DFT results

Within DFT-r2SCAN, rhombohedral Sc4S(0001) (space group #166) (Sc-terminated, with Sc and S beneath) is found to have a vertical relaxation of surface scandium (negative towards the centre of the slab) of -0.08 angstrom.
A neutral Pt vacancy defect (v_Pt) in monoclinic SnPt3Pd6 (space group #11) (lattice site 2e, (x, y, z) = (0.95, 0.25, 0.6), at the Pt-rich chemical potential) was studied in DFT-r2SCAN (remark: ends as Sn on Pt's site beside a vacancy of Sn), where its defect formation energy without geometry optimisation equals 1.24 eV and its total magnetic moment change ΔM equals 0.0 Bohr magnetons.
Within DFT-r2SCAN, trigonal V2TiBaO8(10-12) (space group #164) (O-terminated, with O beneath) is found to have an energy of occupied surface states above the valence band maximum of 0.39 eV and a directionally averaged tensile surface stress of 1.0 N/m.
orthorhombic Sn6NiDy2(001) (space group #65) (terminated by a half layer of Dy2Sn2, with NiSn4 beneath) was studied in DFT-r2SCAN, where its vertical relaxation of surface dysprosium (negative towards the centre of the slab) equals -0.28 angstrom and its vertical relaxation of surface tin (negative towards the centre of the slab) equals -0.12 angstrom.
Within r²SCAN with HSE06 band edges, interstitial P in GaAlP2 (space group R3m) is found to have a zero-phonon energy for electron capture at a centre of charge 0 of 1.14 eV, a relaxation energy for electron capture in charge state 0 of 0.20 eV, an average phonon energy ⟨ħω⟩ for electron trapping at a defect of charge 0 of 41 meV, a lower limit of the Huang-Rhys parameter for electron capture at q = 0 of 4.9, a classical NMP barrier (e⁻ capture, initial charge state 0) of 1.09 eV and a PL peak position for radiative electron capture by the 0 charge state of 0.94 eV.
Within r²SCAN+rVV10 with HSE06 band edges, a H vacancy defect (v_H) in monoclinic C6H5Cl2NaO4S (space group #14) (4e site (0.26, 0.67, 0.75)) is found to have a (0/-1) charge transition level above the VBM of 3.22 eV and a (0/-1) charge transition level below the CBM of 1.58 eV.
Within r²SCAN+rVV10, tetragonal MnYB (space group #129) is found to have an E_exf of 122.1 meV/Å^2, an exfoliation energy E_exf of 255 meV per atom, a monolayer DOS at EF of 0.65 per eV per atom, a Φ_monolayer of 3.55 eV and a single-layer total magnetization of 1.56 μB per formula unit.
A substitutional Mn impurity at the Sb site (Mn_Sb) in trigonal Al3Sr3Ge2SbO14 (space group #150) was studied in r²SCAN with HSE06 band edges (remark: further charges may be stable), where its emission linewidth at room temperature for electron capture by the 0 charge state equals 0.59 eV.
L21 InAg2Y(111) (terminated by a half layer of In, with Ag beneath) was studied in DFT-r2SCAN, where its directionally averaged tensile surface stress equals 0.7 N/m.
Within DD-RSH-CAM, a substitutional Al impurity at the Zn site (Al_Zn) in monoclinic BaZn2P2O8 (space group #14) (4e site (0.09, 0.68, 0.06)) is found to have a (+1/-1) charge transition level above the VBM of 7.81 eV and a (+1/-1) charge transition level below the CBM of 1.08 eV.
Sr vacancy in SrZr(PO4)2 (space group P-1) was studied in r²SCAN with HSE06 band edges, where its unpaired-spin count for q = +2 equals 0.00, its unpaired-spin count for q = 0 equals 0.00, its unpaired-spin count for q = -1 equals 1 and its unpaired-spin count for q = -2 equals 0.00.
The N-N pair (N_O–N_O) in hexagonal La2O3 was studied in PBE0 (remark: the host may rearrange around N_O(+2); the host may rearrange around N_O(+1); a level of N_O–N_O may be missing), where its association energy for N_O⁺¹ + N_O⁺² -> (N_O-N_O)⁺³ (> 0 is attractive) equals 4.08 eV.